triclinic MnGa₂S₃Te (space group P1, no. 1) / DFT-r2SCAN / largest spin moment on one atom 4.361 μB
cubic Mn₂GeS₄ (space group Fd3̄m, no. 227) / HSE12s / largest spin moment on one atom 4.578 μB; vs experiment: Mn2GeS4 (orthorhombic, Pnma): ordered moment 4.7 μB (for Mn, 4.2 K)
cubic HfCrRuAl (space group F4̄3m, no. 216), (1 1 0) face, 15.4 Å thick layer / AM05 / largest spin moment on one atom 3.116 μB
orthorhombic MoTlO₄ (space group Cmmm, no. 65) / LAK / largest spin moment on one atom 0.909 μB
trigonal CsFeGaF₆ (space group P312, no. 149) / DFT-r2SCAN / largest spin moment on one atom 3.606 μB
cubic NbMnIrAl (space group F4̄3m, no. 216), (1 1 0) face, 10.7 Å thick layer / HISS / largest spin moment on one atom 4.341 μB
monoclinic Y₂Sc₅AlN₈ (space group C2/m, no. 12), carbon dopant on a nitrogen site (C_N) (next to 4 Sc and 2 Y), 1/16 substitution / DFT-r2SCAN (remark: doubtful) / largest spin moment on one atom 0.541 μB
CrPO5, sheet / mBEEF / largest spin moment on one atom 1.150 μB
cubic SrLaCoH₆ (space group F4̄3m, no. 216) / HSEsol (remark: doubtful) / largest spin moment on one atom 1.417 μB
monoclinic Na₂CrF₄ (space group P2₁/c, no. 14), (0 1 0) face, 4.7 Å thick layer / DFT-HSE06 / largest spin moment on one atom 3.236 μB
trigonal MnPd₂O₆ (space group P3̄1m, no. 162), two-dimensional structure, 1L nanosheet / DFT-r2SCAN / largest spin moment on one atom 2.874 μB
Na2CoSnO4 (space group P2/m) / r2SCAN+rVV10 / largest spin moment on one atom 2.632 μB
ScNiAlO4 (space group Imma) / DFT-r2SCAN (remark: not the ground state) / largest spin moment on one atom 1.666 μB
monoclinic KFeCl₄ (space group P2₁/c, no. 14), (0 0 1) face, 4.9 Å thick layer / DFT-HSE06 / largest spin moment on one atom 4.033 μB
KMnF₃, slab model of the (100) surface, ~9 Å thick, outermost F replaced by Br / HSE12 / largest spin moment on one atom 4.460 μB
monoclinic Mg₅MnS₆ (space group C2/m, no. 12), bismuth dopant on a manganese site (Bi_Mn), 1/4 substitution / DFT-PBEsol / largest spin moment on one atom 4.149 μB
TiVO4 (space group C2/m), (001) surface, 6.2 Å film / DFT-PBEsol / largest spin moment on one atom 0.512 μB
triclinic FeVP₂O₈F₂ (space group P1̄, no. 2) / DFT-PBEsol / largest spin moment on one atom 4.042 μB
Ba2Ag2SeTeF2 (space group P4mm), neutral Ag-on-Se antisite, 32-atom cell / EV93 / largest spin moment on one atom 0.052 μB
cubic Cs₂NaCrF₆ (space group Fm3̄m, no. 225), (1 1 0) face, 6.1 Å thick layer / HSEsol / largest spin moment on one atom 2.542 μB
Na2NiCrF7 (space group Imma) / LDA+U / largest spin moment on one atom 2.446 μB
MnGeCl4 (space group C2/m), sheet, 2 layers / r2SCAN+rVV10 / largest spin moment on one atom 4.565 μB
trigonal BaRuTeO₆ (space group P312, no. 149) / DFT-r2SCAN / largest spin moment on one atom 1.292 μB
ScHfCoZn (space group P4mm) / DFT-r2SCAN (remark: doubtful) / largest spin moment on one atom 1.439 μB